DFT results

At the hybrid DFT (HSE06) level, FeLuTeO₆ (P3̄1c) shows a sizes of the largest moments within atomic spheres (Fe) of 4.06 μB.